Simulation summary

Cu4NiSn [C2, no. 5], constrained to the Cu4AuSn lattice by r²SCAN -> electronic density of states near the Fermi level (within about 0.2 eV) 0.409 states/eV per atom
FeNi3 [I4/mmm, no. 139] by r2SCAN+rVV10 -> formation energy per atom -0.10 eV/atom
rhombohedral Se [R-3, no. 148], at p = 3 GPa by DFT-LDA -> reciprocal of the direction-averaged inverse hole effective mass 1.690 m₀; vs expt.: Se (trigonal, P3121) at ambient pressure: hole mass = 1.4 m_e (density-of-states)
AgNa2S6Tl3 [C2/m, no. 12], (001) in-plane biaxial strain of +2.25% by SCAN+rVV10 -> strain energy per atom 6.569 meV/atom, average in-plane stress (tensile positive) 2.265 GPa
SrSiVBiO8 [P3] by HSE -> calculated band gap 2.83 eV
K3Ag3SbAs [R3m], at 6 GPa by HSE -> E_onset (α = 10 μm⁻¹) 2.158 eV, R(589 nm) 32.29 %, optical constant n at 589 nm 3.583, extinction coefficient k at 589 nm 0.402, optical constant n at 193 nm 1.295, extinction coefficient k at 193 nm 1.455
cubic perovskite NiO3Sm, relaxed from P4/mmm by DFT-LDA -> electronic density of states near the Fermi level (within about 0.2 eV) 1.823 states/eV per atom, spin polarisation near the Fermi level 89.48 %, highest spin magnetic moment among all atomic sites 5.155 μ_B
Ti4Rh4As3P [Pm] by r2SCAN+rVV10 (remark: doubtful: it includes the strain energy of another functional's geometry) -> formation energy per atom -1.05 eV/atom
Sn7S2Se2Te3 [R-3m], -2.4% biaxial strain in the (0001) plane by SG4 -> volume per atom 26.5 Å³/atom
FeNi9Ti2 [P4/mmm, no. 123] by GGA-PBEsol -> net magnetization 0.40 Bohr magnetons per atom
C6H4F8N2O6 [P-1, no. 2], (100) in-plane biaxial strain of +0.8% by evGW@r2SCAN -> calculated band gap 10.45 eV
O4Ru [C2/c, no. 15], at p = 1.5 GPa by GW (G₀W₀@r2SCAN) -> calculated minimum direct band gap 5.242 eV, median ħω of optical transitions 8.208 eV